[MACE-MPA-0 (machine-learned potential)] Ba3SiO [Pm-3m, no. 221]: isotropic shear modulus μ (Hill approximation) = 22.74 GPa, VRH Young's modulus = 58.30 GPa, C11 = 86.51 GPa, C12 = 23.47 GPa, C44 = 18.24 GPa, polycrystalline Poisson's ratio ν (Hill average) = 0.282
[SevenNet-l3i5 (machine-learned potential)] ZnCu2GeTe3Se [P1, no. 1], P1 order with 42% unlike pairs: isotropic shear modulus μ (Hill approximation) = 18.74 GPa, VRH Young's modulus = 50.15 GPa, maximum zone-centre vibrational frequency of the computational cell = 229.4 1/cm, total energy with respect to the Cm configuration with 50% unlike-atom pairs = 0.435 meV per atom, polycrystalline Poisson's ratio ν (Hill average) = 0.338, aggregate compressional wave velocity VP = 3.669 km s⁻¹
[r2SCAN] FeLuNS [P4/mmm, no. 123] (remark: not the ground state; doubtful): isotropic shear modulus μ (Hill approximation) = 66.61 GPa, VRH Young's modulus = 169.7 GPa, C11 = 268.1 GPa, C12 = 88.67 GPa, C44 = 46.88 GPa, polycrystalline Poisson's ratio ν (Hill average) = 0.274
[PET-OMat-S (machine-learned potential)] Zn4CsP2As [P4/mmm, no. 123]: isotropic shear modulus μ (Hill approximation) = 22.57 GPa, VRH Young's modulus = 56.80 GPa, C11 = 97.51 GPa, C12 = 9.62 GPa, C13 = 20.75 GPa, C33 = 60.36 GPa
[SevenNet-l3i5 (machine-learned potential)] ordered Zn0.6Hg0.4Se [R3m, no. 160]: isotropic shear modulus μ (Hill approximation) = 16.90 GPa, VRH Young's modulus = 45.54 GPa, C11 = 73.51 GPa, C12 = 36.91 GPa, C13 = 34.11 GPa, C33 = 92.24 GPa
[PBEsol] NaAg3HfTe4 [P-43m]: isotropic shear modulus μ (Hill approximation) = 5.60 GPa, VRH Young's modulus = 15.87 GPa, C11 = 46.85 GPa, C12 = 25.04 GPa, C44 = 3.46 GPa
[PET-OMat-S (machine-learned potential)] Pb2PtLaSi [I4mm, no. 107]: isotropic shear modulus μ (Hill approximation) = 18.28 GPa, VRH Young's modulus = 50.49 GPa, C11 = 91.62 GPa, C12 = 56.84 GPa, C13 = 61.98 GPa, C33 = 89.59 GPa
[SevenNet-l3i5 (machine-learned potential)] In2F3 [C2/m, no. 12]: isotropic shear modulus μ (Hill approximation) = 9.21 GPa, VRH Young's modulus = 25.51 GPa, polycrystalline Poisson's ratio ν (Hill average) = 0.385, aggregate compressional wave velocity VP = 3.187 km s⁻¹, polycrystalline transverse sound velocity = 1.378 km s⁻¹, ΘD (elastic) = 171.8 K
[PET-OMat-S (machine-learned potential)] Ru4Ni [I4/mmm, no. 139]: isotropic shear modulus μ (Hill approximation) = 138.8 GPa, VRH Young's modulus = 352.7 GPa, C11 = 487.8 GPa, C12 = 84.73 GPa, C13 = 201.8 GPa, C33 = 350.9 GPa
[SevenNet-l3i5 (machine-learned potential)] Ni3Cu2Co2 [R3m, no. 160]: isotropic shear modulus μ (Hill approximation) = 73.00 GPa, VRH Young's modulus = 195.8 GPa, C11 = 345.8 GPa, C12 = 164.8 GPa, C13 = 125.6 GPa, C33 = 332.4 GPa
[PET-MAD-S 1.6 (machine-learned potential)] ordered Rb0.5K0.5P3 [P4/nbm, no. 125]: isotropic shear modulus μ (Hill approximation) = 6.46 GPa, VRH Young's modulus = 15.58 GPa, maximum zone-centre vibrational frequency of the computational cell = 837.2 1/cm, relative energy E_rel (reference: I422 ordering) = -1.953 meV per atom, polycrystalline Poisson's ratio ν (Hill average) = 0.206, aggregate compressional wave velocity VP = 2.977 km s⁻¹
[MACE-MPA-0 (machine-learned potential)] AlMg2Si2 [Immm, no. 71]: isotropic shear modulus μ (Hill approximation) = 17.44 GPa, VRH Young's modulus = 47.50 GPa, polycrystalline Poisson's ratio ν (Hill average) = 0.361, aggregate compressional wave velocity VP = 5.828 km s⁻¹, polycrystalline transverse sound velocity = 2.714 km s⁻¹, ΘD (elastic) = 344.2 K
[PET-OMAD-S (machine-learned potential)] PbCdTe2 [P4/mmm, no. 123]: isotropic shear modulus μ (Hill approximation) = 20.86 GPa, VRH Young's modulus = 54.22 GPa, C11 = 73.37 GPa, C12 = 47.72 GPa, C13 = 14.92 GPa, C33 = 103.7 GPa
[vdW-DF] TiPd2O6 [P-31m]: isotropic shear modulus μ (Hill approximation) = 95.99 GPa, VRH Young's modulus = 244.9 GPa, C11 = 329.2 GPa, C12 = 126.8 GPa, C13 = 139.1 GPa
[MACE-MPA-0 (machine-learned potential)] La3Ag2NiGa2Sn [Imm2]: isotropic shear modulus μ (Hill approximation) = 25.01 GPa, VRH Young's modulus = 65.51 GPa, maximum zone-centre vibrational frequency of the computational cell = 168.6 1/cm, relative energy E_rel (reference: Amm2 ordering) = 1.073 meV per atom, polycrystalline Poisson's ratio ν (Hill average) = 0.309, aggregate compressional wave velocity VP = 3.490 km s⁻¹
[PET-OMat-S (machine-learned potential)] FePb2H6 [Fm-3m, no. 225]: isotropic shear modulus μ (Hill approximation) = 7.56 GPa, VRH Young's modulus = 21.63 GPa, C11 = 80.56 GPa, C12 = 37.65 GPa, C44 = 3.08 GPa, polycrystalline Poisson's ratio ν (Hill average) = 0.431
[r2SCAN] PtRaCl6 [R-3m, no. 166]: isotropic shear modulus μ (Hill approximation) = 11.55 GPa, VRH Young's modulus = 30.10 GPa, C11 = 30.87 GPa, C12 = 16.96 GPa, C13 = 19.47 GPa
[PBEsol] AlIn5P4Sb2 [P3m1, no. 156], on the lattice of In5AlAs4Sb2: isotropic shear modulus μ (Hill approximation) = 26.35 GPa, VRH Young's modulus = 65.18 GPa, C11 = 78.65 GPa, C12 = 23.58 GPa, C13 = 18.84 GPa, C33 = 91.92 GPa
[PET-OMat-S (machine-learned potential)] V3MoO8 [P2/m, no. 10] (remark: doubtful: it relaxed to a cell whose proportions differ from the given one's by over 8%): isotropic shear modulus μ (Hill approximation) = 106.5 GPa, VRH Young's modulus = 273.8 GPa, polycrystalline Poisson's ratio ν (Hill average) = 0.285, aggregate compressional wave velocity VP = 8.530 km s⁻¹, polycrystalline transverse sound velocity = 4.677 km s⁻¹, ΘD (elastic) = 704.4 K
[MACE-MPA-0 (machine-learned potential)] Ca2Ni3CuSnSi [P3m1]: isotropic shear modulus μ (Hill approximation) = 33.43 GPa, VRH Young's modulus = 85.38 GPa, C11 = 158.3 GPa, C12 = 66.17 GPa, C13 = 25.34 GPa, C33 = 77.12 GPa
[SevenNet-0 (machine-learned potential)] Co6IrMo [P4/mmm, no. 123]: isotropic shear modulus μ (Hill approximation) = 74.24 GPa, VRH Young's modulus = 204.8 GPa, C11 = 334.2 GPa, C12 = 243.3 GPa, C13 = 260.7 GPa, C33 = 349.7 GPa
[PET-MAD-S 1.6 (machine-learned potential)] PbCu5 [C2/m, no. 12]: isotropic shear modulus μ (Hill approximation) = 22.74 GPa, VRH Young's modulus = 62.85 GPa, polycrystalline Poisson's ratio ν (Hill average) = 0.382, aggregate compressional wave velocity VP = 3.413 km s⁻¹, polycrystalline transverse sound velocity = 1.493 km s⁻¹, ΘD (elastic) = 207.1 K
[r2SCAN] Al6Ga2Mn [P-62m, no. 189]: isotropic shear modulus μ (Hill approximation) = 46.40 GPa, VRH Young's modulus = 119.7 GPa, C11 = 191.2 GPa, C12 = 70.24 GPa, C13 = 50.82 GPa, C33 = 141.5 GPa
[PET-OMat-S (machine-learned potential)] LuNiC2 [P4/nmm]: isotropic shear modulus μ (Hill approximation) = 83.78 GPa, VRH Young's modulus = 216.6 GPa, C11 = 259.6 GPa, C12 = 119.9 GPa, C13 = 114.9 GPa, C33 = 361.9 GPa